Calculated properties

r²SCAN predicts that Y2Ag2Sn (P4/mbm) has an energy of formation of -0.48 eV/atom.